Calculated properties

| Crystal | Case | Functional | Remark | Result |
|---|---|---|---|---|
| bare C54-TiSi2(001) | O atom (bonded to Si and Ti of the surface) of reacted Co(CO)3(NO) (split into C3CoO3 (on Si and Ti), N (on Si and Ti) and O (on Si and Ti)), coverage 0.64 per nm² | r²SCAN ΔSCF on r²SCAN+rVV10 geometries | not checked against measurements; the thin slab distorts; the surface is metastable, as it has a lower form; other products may be lower | BE(O 1s) + Φ(adsorbate-free surface) − BE(O 1s, O bonded to N in Co(CO)₃(NO) gas) -6.43 eV; O 1s BE shift, initial-state part (adsorbate-free surface WF added, reference: O bonded to N in gas-phase Co(CO)₃(NO)) -4.05 eV; O 1s BE shift due to final-state effects, referenced to O bound to N in Co(CO)₃(NO) vapor (WF of the adsorbate-free surface added to the BE) -2.38 eV |
| amorphous ternary oxide containing indium and gallium in a mole ratio of 3 to 1 | O atom (neighbours In at 2.12 Å (which has 5 O), In at 2.15 Å (5 O), In at 2.21 Å (5 O), In at 2.58 Å (7 O)), defect-free, quenched sample 5 | r²SCAN ΔSCF | not checked against measurements; a learned potential made the glass | core-electron binding energy shift ΔCEBE of O 1s from the O mean in the defect-free film -0.56 eV |
| a-SiO₂ terminated by OSi(CH3)3 (2.1 nm⁻²) and OH (2.1 nm⁻²) | O atom (in C2HF3O2; bonded to H and C; donating an H bond to O) of reacted CF3COOH (turned into C3H4F3O2 (with CH3 from the slab, on Si)), coverage 0.69 per nm² | PBEsol ΔSCF on r²SCAN+rVV10 geometries | not checked against measurements; one small patch, and a learned potential made the glass; the surface is metastable, as it has a lower form; other products may be lower | change in oxygen 1s binding energy from that of oxygen bonded to hydrogen and carbon in CF₃COOH vapor -3.45 eV |
| A-type lanthanum oxide | defect pair of Al substituting for La and a native O interstitial, charge -2, atom: O with 6 La at 2.44 to 2.76 Å and 8 O at 2.62 to 3.12 Å, part of the defect | r²SCAN ΔSCF | such values missed their lab check | O 1s core-level binding energy shift relative to the average over O sites in the perfect crystal -1.06 eV; O 1s initial-state CLS vs. site-averaged O in the defect-free host -1.05 eV; final-state term of the O 1s CLS (referenced to the mean of all O sites in the defect-free bulk) -0.01 eV |
| amorphous ternary oxide containing indium and gallium in a mole ratio of 1 to 2 | O atom (of those within 4 Å) whose 1s level changes most at an O vacancy (charge 0) | LAK ΔSCF on r²SCAN geometries | not checked against measurements; a learned potential made the glass; some sites may ionize in a larger cell; some sites include a lasting rearrangement of the glass | O 1s core-level shift (CLS) averaged over 33 sites and referenced to the mean O binding energy in the defect-free film -0.14 eV; ΔBE(O 1s) relative to the O mean in the defect-free film (min of 33 sites) -1.08 eV; O 1s chemical shift with respect to the average O 1s binding energy in the defect-free film, highest of 33 sites 0.84 eV; 1σ spread of the O 1s core-level binding-energy shift over 33 sites 0.49 eV; mean O 1s core-level binding-energy shift over the 4 sites bonded to 3 Ga (relative to the O mean in the defect-free film) 0.34 eV; O 1s core-level shift (CLS) from the mean O 1s binding energy of the defect-free film, averaged over the 9 sites with 2 In and 1 Ga nearest neighbours -0.55 eV |
| amorphous 10:1:1 indium-gallium-zinc oxide | O atom (of a hydroxyl; neighbours In at 2.20 Å (which has 4 O), Zn at 2.30 Å (5 O), In at 2.37 Å (6 O); H at 0.976 Å; 0.98 Å from the defect) at interstitial H (charge -1; as a hydroxyl; nearest metals Ga at 2.7 Å, Zn at 2.7 Å, In at 2.8 Å, In at 3.0 Å and In at 3.2 Å) | LAK ΔSCF on r²SCAN geometries | a learned potential made the glass; it may ionize in a larger cell; metals trap two of the electrons, and in HSE06 such forms are almost never as stable as charge +1; includes a lasting rearrangement of the glass; without the cell's charged background, about 0.2 eV higher per unit of positive charge | core-electron binding energy shift ΔCEBE of O 1s from the O mean in the defect-free film 1.05 eV |
| hydroxylated bixbyite Y2O3(111), with 3.1 bridging OH per nm² | O atom (in C2F3O2; bonded to C, and to Y of the surface) of the adsorbed product of the step OH* + CF3COOH → O2CCF3* + H2O, coverage 0.52 per nm² | PBEsol ΔSCF on r²SCAN+rVV10 geometries | not checked against measurements; the product may have lower forms; less sure, as electrons probably drifted into a level that the hole pulls down | O 1s BE shift (reference: O attached to C in CF₃COOH vapor) -3.04 eV |
| m-phase HfO₂(001) on an amorphous SiO₂ layer | O atom (bonded to 1 Si at 1.80 Å and 2 Hf at 2.03 to 2.12 Å; 3.4 Å from the defect's centre; at the interface) at an O vacancy (charge -2; 3.4 Å into the monoclinic HfO2 from the interface) in a stack | r²SCAN ΔSCF on HSE06 geometries | atoms' shifts narrowly missed their lab check; one small model of the interface | E_B(O 1s, with defect) − E_B(O 1s, same atom without defect) -0.05 eV |
| amorphous In-Zn oxide (In:Zn = 1:2) | O atom (neighbours Zn at 1.97 Å (which has 4 O), Zn at 2.01 Å (4 O), In at 2.09 Å (5 O), In at 2.24 Å (5 O); 2.53 Å from the defect) at an O vacancy with one H 2.4 Å away (charge -1; as H on metal; the missing O was bonded to 2 In and 2 Zn; the metals nearest to the vacant site are In at 1.8 Å, Zn at 2.2 Å, In at 2.4 Å, Zn at 2.4 Å and Zn at 3.5 Å) | LAK ΔSCF on r²SCAN geometries | not checked against measurements; a learned potential made the glass; it may ionize in a larger cell; metals trap two of the electrons, and in HSE06 such forms are almost never as stable as charge +1; without the cell's charged background, about 0.2 eV higher per unit of positive charge | core-electron binding energy shift ΔCEBE of O 1s from the O mean in the defect-free film 0.28 eV |
| amorphous HfO₂ film on amorphous InGa₃Zn₂O₈ | O atom (bonded to 1 H at 1.00 Å and 3 Hf at 2.17 to 2.31 Å; bonded to the added H; 3.3 Å into the amorphous HfO2 from the interface) at an O vacancy with added 2 H (charge +4; 1.0 Å into the amorphous HfO2 from the interface) in a stack | PBEsol ΔSCF on HSE06 geometries | atoms' shifts narrowly missed their lab check; one small model of the interface; includes a wider rearrangement of the stack; the passivant doesn't stay bonded at the defect | O 1s binding energy shift relative to the average inside the defect-free amorphous HfO₂ 1.81 eV; initial-state part of ΔE_B(O 1s) w.r.t. the mean E_B of interior sites in amorphous HfO₂ with the defect absent 1.23 eV; final-state contribution to the O 1s core-level shift relative to the mean line inside defect-free amorphous HfO₂ 0.58 eV |
| SiO₂ on (11-20) 4H-SiC | O atom (bonded to 1 C at 1.45 Å and 1 Si at 1.68 Å with an angle of 118°; 2.3 Å from the defect's centre; 0.5 Å into the amorphous SiO2 from the interface) at an O vacancy (charge 0; 0.6 Å into the amorphous SiO2 from the interface) in a stack | HSE06 ΔSCF | atoms' shifts narrowly missed their lab check; one small model of the interface | O 1s binding energy shift relative to the average inside the defect-free amorphous SiO₂ -0.94 eV |
| amorphous 2:3:1 indium-gallium-zinc oxide | O atom (of a hydroxyl; neighbours In at 2.20 Å (which has 6 O), In at 2.22 Å (6 O); H at 0.974 Å; 0.97 Å from the defect) at interstitial H (charge +1; as a hydroxyl; nearest metals Ga at 2.6 Å, In at 2.7 Å, In at 2.7 Å, Zn at 3.2 Å and Ga at 3.2 Å) | HSE06 ΔSCF on r²SCAN geometries | a learned potential made the glass; includes a lasting rearrangement of the glass; without the cell's charged background, about 0.2 eV higher per unit of positive charge | core-electron binding energy shift ΔCEBE of O 1s from the O mean in the defect-free film 0.94 eV |
| HfO₂/SiO₂ gate stack on Si₀.₅Ge₀.₅(001) biaxially strained to Si | O atom (bonded to 2 Si at 1.60 Å with an angle of 157°; 3.0 Å into the amorphous SiO2 from the SiO2/HfO2 interface nearest the channel's upper face) in a stack | r²SCAN ΔSCF on HSE06 geometries | atoms' shifts narrowly missed their lab check; one small model of the interface; the alloy is an ordered stand-in | O 1s core-electron binding-energy shift ΔE_b against the interior average of the amorphous SiO₂ on the top face of the channel -0.07 eV |
| amorphous 3:2:1 indium-gallium-zinc oxide | O atom (neighbours Zn at 2.02 Å (which has 4 O), Zn at 2.08 Å (4 O), In at 2.13 Å (5 O), In at 2.44 Å (6 O), In at 2.45 Å (5 O); 2.45 Å from the defect) at interstitial H (charge -1; as H on metal; nearest metals In at 1.9 Å, In at 1.9 Å, Zn at 2.3 Å, In at 2.7 Å and Ga at 3.3 Å) | r²SCAN ΔSCF | not checked against measurements; a learned potential made the glass; usually not the lowest form at this charge; without the cell's charged background, about 0.2 eV higher per unit of positive charge | core-electron binding energy shift ΔCEBE of O 1s from the O mean in the defect-free film -0.44 eV |
| amorphous Al2O3 on amorphous In3GaZn2O8 | O atom (bonded to 1 H at 0.99 Å, 1 Al at 1.75 Å and 1 In at 2.17 Å; bonded to the added H; 0.7 Å into the amorphous In3GaZn2O8 from the interface) at an O vacancy with added H (charge +3; 1.2 Å into the amorphous In3GaZn2O8 from the interface) in a stack | r²SCAN ΔSCF on HSE06 geometries | atoms' shifts narrowly missed their lab check; one small model of the interface; includes a wider rearrangement of the stack; atoms move off their sites; the passivant doesn't stay bonded at the defect | E_B(O 1s, with defect) − E_B(O 1s, same atom without defect) 2.64 eV |
| amorphous HfO2 on monolayer WSe2 | O atom (bonded to 1 Hf at 1.78 Å; 0.0 Å from the defect's centre; 1.0 Å into the amorphous HfO2 from the interface) at an O dangling bond (backed by one Hf) (charge -1; 1.0 Å into the amorphous HfO2 from the interface) in a stack | HSE06 ΔSCF on HSE06+D3(BJ) geometries | atoms' shifts narrowly missed their lab check; one small model of the interface | E_B(O 1s, with defect) − E_B(O 1s, same atom without defect) -2.67 eV |